Simulation summary

Ag2ZnSiS4 (space group #7)
functional: fully quasi-harmonic phonons in HSE06 (with r2SCAN's k-mesh correction)
mean linear thermal expansion at 300 K in the full quasi-harmonic approximation by HSE06: 11.4 10⁻⁶/K